bond cleavage in AlH(CH3)2* yielding Al(CH3)2* and H* on the Al/Ni-terminated (110) facet of NiAl decorated with Ni adatoms at 22.4 nm⁻², surface cell area 0.94 nm² | optB88-vdW//rev-vdW-DF2 (remark: the same calculation in rev-vdW-DF2 missed its lab check on clean surfaces' barriers) | E_TS relative to the gas-phase reactant: -2.57 eV | difference in gas-referenced transition-state energy between the covered and clean surfaces (covered − clean): -0.92 eV
Si-I, substitutional sulfur dopant next to a substitutional bismuth dopant, total magnetic moment 0 μB for q = +1 and 1 μB for q = 0 | DD-r2SCAN (remark: it has rearranged away from the named sites) | mass-weighted displacement ΔQ between charge states +1 and 0: 0.61 amu^½ Å | maximum ionic displacement between the +1 and 0 charge states: 0.06 Å
single adatom of Mo on Al(111) with one quarter of its top-layer sites taken by Pd | r2SCAN+rVV10 (remark: the adatom is partly embedded, or the surface buckles under it; functionals disagree on its spin; the added element's arrangement is assumed) | d_min(adatom–Al) at the lowest-energy adsorption site: 2.54 Å | adatom z coordinate at its ground-state site, with the clean surface's topmost atom at z = 0: 1.10 Å | abs(μ_spin) on the adatom (Hirshfeld, lowest site): 1.85 Bohr magnetons
monoclinic Ga2O3, phosphorus-on-oxygen substitution, on the O site with 4 Ga neighbours at a mean 2.01 Å, and after taking an electron on the O site with 3 Ga neighbours at a mean 1.87 Å, net spin 0 μB at charge +7 and 1 μB at charge +6 | DD-r2SCAN (remark: it has rearranged away from the named sites; the same atoms are lower as another defect; one charge is never the lowest (negative U); an unsure charge correction) | mass-weighted displacement ΔQ between charge states +7 and +6: 13.31 amu^½ Å | maximum ionic displacement between the +7 and +6 charge states: 1.76 Å
a-SiO2 surface at a coverage of 4.1 F nm⁻², etch step (*O)2SiF2 + ClF3(g) → (*O)SiF3 + *OClF2 (ClF3 breaking the Si-O back bond), at the silicon atom that originally has 1.56 and 1.58 Å Si-F bonds and 1.60 and 1.61 Å Si-O bonds, losing the 1.61 Å bond, 1.45 nm² per cell | RPBE//r2SCAN+rVV10 (remark: not checked against measurements; one patch of a glass that a learned potential made; one site of one small amorphous model; the surface is metastable, as it has a lower form) | energy change on adsorption of the intact reactant (negative if bound): 0.46 eV | reaction energy from separated reactants to product: 0.41 eV
AlN(10-10), with one NH2 on each top Al and one H on each top N, C atom (in C3H10AlN2O; bonded to H, O and 2 C) of the adsorbed product of the step N-AlMe(OiPr)* + N2H4 → N-Al(OiPr)(NHNH2)* + CH4 (earlier: AlMe2(OiPr) monomer binds at N-H and loses Me as CH4), coverage 1.08 per nm² | PBEsol ΔSCF on r2SCAN+rVV10 geometries (remark: its lab check passed, but had no case like this; the product may have lower forms) | C 1s binding energy (referenced to the vacuum level of the adsorbate-free surface, calibrated to one measured line): 290.88 eV
Sc diffusion in the Ru bulk | GGA-PBEsol (remark: the same calculation in r2SCAN missed its lab check) | E_a (diffusion, incl. any defect formation): 5.08 eV
corundum (Al2O3), hafnium-on-aluminum substitution next to a hafnium-on-aluminum substitution, charge 0, spin 1, about Ci symmetry, nucleus: Al with 6 O at 1.83 to 1.99 Å, 2.9 Å from the atom with the most spin, mean of 2 alike | PBEsol on HSE06 geometries (remark: the ground state is unsure) | quadrupole coupling constant C_Q(²⁷Al): 2.15 MHz | spin-up minus spin-down electron count in the atom's Voronoi cell: 0.004 electrons
Y,V-codoped polar orthorhombic HfO2 (Pca2₁) with 6.25% Y and 6.25% V on the cation sites, stress-free, Hf28Y2V2O64 SQS supercell, one configuration | r2SCAN+rVV10 | mean static k value at fixed strain: 33.7 | static dielectric constant along the long a axis at fixed strain: 40.9 | b-axis static k value at fixed strain: 27.2 | ε_cc(0) at fixed strain, c being the polar axis: 32.9
adsorbate-free RuAl(110), ordered monolayer of the thiol C11H24S (R-SH → RS* + ½ H2, R = undecyl), coverage 3.99 molecules nm⁻², 1 per surface cell | optB88-vdW on rev-vdW-DF2 geometries (remark: not checked against measurements; r2SCAN+rVV10's magnetism here may be an artefact; noisy by about 0.05 eV) | Φ_bare: 4.92 eV
aqueous Ta–N bond cleavage by H2O2 (O–O bond intact) in the TaO(OH)2-NHTaO(OH)2 cluster model of an oxidized tantalum nitride surface, with 3 extra explicit water molecules and 1 M etchant, route where the new group first attaches to the metal | ωB97M-V/SMD//B3LYP-D4 (remark: this method missed its lab check; the metal has fewer neighbors than in many solids, so may react far more easily than its film; the metal may hold too few waters; ωB97M-V's barriers on metals are below measured ones; forms with a further bridge, which can be much lower, were left out) | continuum solvation correction ΔΔG_solv to the free-energy barrier at 25 °C: 33.9 kJ mol⁻¹ | ZPE part of the Gibbs barrier (25 °C): -3.8 kJ mol⁻¹ | thermal enthalpy term in the activation free energy at 25 °C: -2.2 kJ mol⁻¹ | ΔG‡ − ΔH‡ at 25 °C (entropic term, −TΔS‡): 3.9 kJ mol⁻¹
Cl diffusion along the Σ11 (113)[1-10] symmetric tilt grain boundary in fcc Ir | RPBE (remark: the same calculation in r2SCAN missed its lab check) | segregation energy relative to the most stable site in bulk Ir (negative = favourable): -1.02 eV
In2O3 in the amorphous phase, In atom (bonded to 5 O; to 4 O without the defect; 2.84 Å from the defect) at interstitial H (charge -1; as a hydroxyl; nearest metals In at 2.6 Å, In at 2.7 Å, In at 2.8 Å, In at 2.8 Å and In at 2.9 Å) | r2SCAN meta-GGA (remark: not checked against measurements; a learned potential made the glass; metals trap two of the electrons, and in HSE06 such forms are almost never as stable as charge +1; includes a lasting rearrangement of the glass; without the cell's charged background, about 0.2 eV higher per unit of positive charge; with the core hole its sign may differ) | initial-state indium 1s core-electron binding energy minus its mean value in the film without defects: -0.20 eV | initial-state chemical shift of the In 1s XPS binding energy from the same atom's defect-free value: -0.22 eV
wurtzite GaN, zinc-on-gallium substitution next to an indium-on-gallium substitution, charge -1, atom: In with 4 N at 2.08 to 2.12 Å, part of the defect | r2SCAN meta-GGA | ground-state q_Bader(In): 1.54 e
anatase TiO2 in I4_1/amd, yttrium-on-titanium substitution next to a nitrogen-on-oxygen substitution, charge +1, spin 1/2, about Cs symmetry, nucleus: Ti with 5 O at 1.79 to 2.03 Å and 1 N at 2.13 Å, 2.13 Å from the atom with the most spin | DD-PBE0 on HSE06 geometries | isotropic hyperfine parameter a for ⁴⁷Ti: 2.01 MHz | ⁴⁷Ti anisotropic hyperfine coupling b (A∥ = a + 2b): 0.22 MHz | ⁴⁷Ti quadrupolar coupling constant: 32.3 MHz | spin-up minus spin-down electron count in the atom's Voronoi cell: -0.006 electrons
monoclinic HfO2 in P2_1/c, zirconium-on-hafnium substitution next to a tungsten-on-hafnium substitution, charge 0, spin 1, about C1 symmetry, nucleus: Hf with 7 O at 2.04 to 2.24 Å, 3.4 Å from the atom with the most spin | PBEsol on HSE06 geometries | spin-up minus spin-down electron count in the atom's Voronoi cell: 0.008 electrons
CH3O adsorbed on Rh(111) precovered with 9.9 F per nm², 1.01 nm² cell | rev-vdW-DF2 | adsorbate net charge from Bader charge analysis: -0.19 e | work function change upon adsorption, ΔΦ: -0.69 eV | highest harmonic vibrational frequency of the adsorbate: 3056 1/cm
OH-terminated monoclinic ZrO2(001) (7.5 bridging OH nm⁻²), band of the symmetric Zr-O stretch of OH bonded to Hf and two Zr (one mode per cell) at the reacting site after the step O-H* + HfCl4 → O-HfCl3* + HCl, cell area 1.1 nm² | r2SCAN+rVV10 (remark: the product may have lower forms; less sure, as it couples to atoms that were held) | relative contribution of the named vibration to the band: 65 %
beta-Si3N4, hydrogen at an interstitial site next to a nitrogen vacancy, at the N site with 3 Si neighbors (average distance 1.74 Å), spin moment 0 μB in the 0 charge state and 1 μB in the -1 charge state, with the 0 charge state in a metastable structure | r2SCAN meta-GGA (remark: one charge is never the lowest (negative U); such values missed their lab check) | spectral width of the emission at T = 0 K (h⁺ capture, initial q = -1): 0.53 eV
EtOH adsorbed on fluorinated bixbyite Y2O3(111), with 9.3 F per nm², molecular adsorption, coverage 0.52 nm⁻² | ωB97M-V//r2SCAN+rVV10 (remark: not checked against measurements; one of several forms of this termination) | adsorption energy E_ads (negative = exothermic): -1.04 eV
amorphous oxide with a metal composition of In:Ga:Zn = 5:1:6, In atom (bonded to 6 O; 2.65 Å from the defect) at interstitial H (charge +1; as a hydroxyl; nearest metals In at 2.6 Å, Zn at 2.7 Å, In at 2.8 Å, In at 2.8 Å and Ga at 2.9 Å) | r2SCAN meta-GGA (remark: such values missed their lab check, which had only other elements; a learned potential made the glass) | quadrupole coupling constant C_Q of ¹¹⁵In: -321 MHz | asymmetry parameter η of the electric field gradient tensor: 0.64
reaction AlH3(N(CH3)3)* → AlH3* + N(CH3)3* on Al/Sc-terminated Al3Sc(111) precovered with 3.4 N(CH3)2 per nm², surface cell area 1.16 nm² | harmonic transition-state theory on r2SCAN+rVV10//rev-vdW-DF2 (remark: the same calculation in rev-vdW-DF2 missed its lab check on clean surfaces' barriers; the layer rearranges into a higher form than its reference, and a lower one may exist; an adsorbed state may be short-lived; only an estimate, as no saddle converged; may be too fast, as any rise to the separated fragments isn't counted) | 200 °C forward rate constant, log10(k/s⁻¹): 8.1 | 300 °C forward rate constant, log10(k/s⁻¹): 9.0 | 400 °C forward rate constant, log10(k/s⁻¹): 9.7
rutile GeO2 in P4_2/mnm, copper-on-germanium substitution, Q = +1, S = 2, pseudo-C2v symmetry | DD-PBE0 on HSE06 geometries | total copper spin population: 1.12 electrons | total germanium spin population: -0.04 electrons | total oxygen spin population: 2.92 electrons
wurtzite GaN co-doped with Li (8.33% of cation sites) and Zr (16.7% of cation sites), stress-free, Ga36Zr8Li4N48 SQS supercell, one configuration | HSE06 hybrid DFT (remark: this method missed its lab check) | calculated bandgap energy (counting any defect levels): 2.41 eV
polar orthorhombic (Pca21) Hf0.5Zr0.5O2 with Sc on 9.38% of the cation sites and V on 9.38% of the cation sites, stress-free, one quasi-random Hf13Zr13Sc3V3O64 cell, uniform polarization reversal with oxygen crossing the cation planes, through Pbcm | r2SCAN+rVV10 (remark: not checked against measurements) | transition-state energy for polarization switching, relative to the initial polar state: 113.2 meV per formula unit | end-point energy difference of the switching path (final minus initial) at fixed dopant arrangement: 2.4 meV per formula unit | spontaneous polarisation along c, taken as half the switched charge: 76.7 μC/cm²
cleavage of hydrogen from surface-bound Ni(C2H5)Cl, with Ni(C2H4)Cl and H both staying adsorbed, on Ni2Al3(10-11) terminated by aluminum | harmonic transition-state theory on RPBE//rev-vdW-DF2 (remark: the barrier may be too low, as DFT didn't follow the whole path) | 200 °C forward rate constant, log10(k/s⁻¹): 9.1 | 300 °C forward rate constant, log10(k/s⁻¹): 9.7 | 400 °C forward rate constant, log10(k/s⁻¹): 10.2
clean In-adatom InN(0001)-(2×2) surface, reaction NH2N(CH3)2(g) → NH2* + N(CH3)2* (dissociative adsorption; NH2 goes to the In rest atom and N(CH3)2 to the In adatom) at an adatom and the nearest rest atom (bare In and bare In), 1.30 nm² surface cell | HSE06-D3(BJ)//r2SCAN+rVV10 (remark: not checked against measurements; its electronic state is in doubt) | reaction energy relative to the separated reactants: -2.77 eV
amorphous In-Zn-O with In:Zn = 2:1, Zn atom (bonded to 4 O; 3.59 Å from the defect) at interstitial H (charge -1; as H on metal; nearest metals Zn at 1.6 Å, Zn at 1.7 Å, In at 2.9 Å, In at 3.3 Å and Zn at 3.6 Å) | LAK on r2SCAN geometries (remark: such values missed their lab check; a learned potential made the glass; usually not the lowest form at this charge; includes a lasting rearrangement of the glass) | QCC C_Q for Zn-67: 21.9 MHz
PH3 on a GaAs(110) slab terminated by one OH per top Ga atom and one H per top As atom, molecular adsorption, coverage 0.74 nm⁻² | r2SCAN+rVV10 (remark: the surface is metastable, as it has a lower form) | deformation energy of the surface: 0.02 eV | adsorbate distortion energy: 0.01 eV | interaction energy between the deformed adsorbate and the deformed surface: -0.34 eV | nonlocal correlation contribution to the adsorption energy (dispersion): -0.11 eV | zero-point vibrational energy difference upon adsorption: 0.05 eV | highest harmonic wavenumber of the adsorbate: 2444 1/cm
rutile SnO2 in P4_2/mnm, manganese-on-tin substitution, charge +1, spin 2, about C2v symmetry, nucleus: Sn with 6 O at 2.06 to 2.09 Å, 3.16 Å from the atom with the most spin, mean of 2 alike | HSE06 hybrid DFT | spin-up minus spin-down electron count in the atom's Voronoi cell: 0.006 electrons | net s-electron spin within the atom's projector augmented-wave sphere: 0.006 electrons | integrated p spin density inside the atomic PAW sphere: 0.003 electrons
gas-phase protolysis Ti(N(CH3)2)2Cl2 + HI → Ti(N(CH3)2)Cl2I + HN(CH3)2 | transition-state theory with Eckart tunneling on ωB97M-V//ωB97X-D3(BJ) (remark: this method missed its lab check on rates; overstated, as the saddle lies below the reactants) | log10 k_HPL at 100 °C (k in cm³/molecule/s): -12.6 | log10 k_HPL at 200 °C (k in cm³/molecule/s): -12.8 | log10 k_HPL at 300 °C (k in cm³/molecule/s): -12.9 | log10 k_HPL at 400 °C (k in cm³/molecule/s): -13.0
an extra Ge atom in amorphous Zr2Al2O7, charge +2, mean over cells | r2SCAN meta-GGA (remark: a learned potential made the glass) | Bader charge of Ge at the transition state of migration: 1.28 e | total magnetic moment at the transition state of migration: 0.0 Bohr magnetons | distance between Ge and the closest neighboring atom in the activated state of migration: 1.88 Å | saddle-point strain energy of the amorphous network during migration: 4.27 eV